Calculated properties

- Ag2GaS3 (space group Cc), at 300 K: DFT (r2SCAN) (remark: metallic, and in good metals electrons carry most of the heat; the lattice part leaves out scattering by electrons, so may be too high) κL along a 1.2 W/m-K, κL,b 1.1 W/m-K, lattice thermal conductivity along the c axis 1.4 W/m-K
- monoclinic LaYO2(O2) (space group Cm), calculated at 300 K: DFT (r2SCAN) κL along a 9.2 W/m-K, κL,b 9.2 W/m-K, lattice thermal conductivity along the c axis 7.0 W/m-K
- Bi2CuPtO6 (space group P21/c), at 300 K: DFT (r2SCAN) lattice heat conductivity 5.6 W/m-K, phonon thermal conductivity of the isotopically pure crystal 5.6 W/m-K, lattice thermal conductivity at a crystallite size of 100 nm 3.6 W/m-K, lattice thermal diffusivity (D_lat) 2.2 mm²/s, CV per unit volume 2.58 MJ/(m³ K), heat-capacity-weighted anharmonic phonon linewidth as a percentage of frequency 2.3
- NaFeO2 (space group Pna21), at 300 K: r2SCAN+U lattice heat conductivity 8.1 W/m-K, phonon thermal conductivity of the isotopically pure crystal 8.1 W/m-K, lattice thermal conductivity at a crystallite size of 100 nm 5.4 W/m-K, lattice thermal diffusivity (D_lat) 3.3 mm²/s, CV per unit volume 2.43 MJ/(m³ K), heat-capacity-weighted anharmonic phonon linewidth as a percentage of frequency 1.8
- Si, calculated at 600 K: DFT (r2SCAN) lattice heat conductivity 67 W/m-K, phonon thermal conductivity of the isotopically pure crystal 69 W/m-K, lattice thermal conductivity at a crystallite size of 100 nm 29 W/m-K, lattice thermal diffusivity (D_lat) 35 mm²/s, CV per unit volume 1.93 MJ/(m³ K), heat-capacity-weighted anharmonic phonon linewidth as a percentage of frequency 0.69
- monoclinic CrPSeS3 (space group C2/m), calculated at 600 K: r2SCAN+rVV10 κL along a 7.1 W/m-K, κL,b 4.5 W/m-K, lattice thermal conductivity along the c axis 0.98 W/m-K
- rhombohedral Ca2LaNbO6 (space group R3), calculated at 600 K: DFT (r2SCAN) lattice heat conductivity 2.0 W/m-K, phonon thermal conductivity of the isotopically pure crystal 2.0 W/m-K, lattice thermal conductivity at a crystallite size of 100 nm 1.6 W/m-K, lattice thermal diffusivity (D_lat) 0.72 mm²/s, CV per unit volume 2.72 MJ/(m³ K), heat-capacity-weighted anharmonic phonon linewidth as a percentage of frequency 6.4
- AgGaSiSe4 (space group I-4), at 300 K: r2SCAN+rVV10 κL along a 2.2 W/m-K, κL,b 2.2 W/m-K, lattice thermal conductivity along the c axis 2.3 W/m-K
- monoclinic Bi2Se3 (space group P21/m), calculated at 300 K: r2SCAN+rVV10 lattice heat conductivity 1.4 W/m-K, phonon thermal conductivity of the isotopically pure crystal 1.4 W/m-K, lattice thermal conductivity at a crystallite size of 100 nm 1.0 W/m-K, lattice thermal diffusivity (D_lat) 1.1 mm²/s, CV per unit volume 1.32 MJ/(m³ K), heat-capacity-weighted anharmonic phonon linewidth as a percentage of frequency 4.3; vs measured: Bi2Se3 (tetradymite, R-3m): thermal conductivity 2.4 W/(m K) (300 K)
- orthorhombic MgMnSiO4 (space group Pnma), calculated at 300 K: r2SCAN+U κL along a 3.5 W/m-K, κL,b 7.1 W/m-K, lattice thermal conductivity along the c axis 7.4 W/m-K
- monoclinic BaMn2O4 (space group P21/m), calculated at 300 K: r2SCAN+U lattice heat conductivity 5.9 W/m-K, phonon thermal conductivity of the isotopically pure crystal 5.9 W/m-K, lattice thermal conductivity at a crystallite size of 100 nm 4.8 W/m-K, lattice thermal diffusivity (D_lat) 2.5 mm²/s, CV per unit volume 2.37 MJ/(m³ K), heat-capacity-weighted anharmonic phonon linewidth as a percentage of frequency 2.7
- K3Pb2PaS6 (space group C2/m), at 300 K: r2SCAN+rVV10 lattice heat conductivity 1.3 W/m-K, phonon thermal conductivity of the isotopically pure crystal 1.3 W/m-K, lattice thermal conductivity at a crystallite size of 100 nm 1.0 W/m-K, lattice thermal diffusivity (D_lat) 0.91 mm²/s, CV per unit volume 1.43 MJ/(m³ K), heat-capacity-weighted anharmonic phonon linewidth as a percentage of frequency 4.2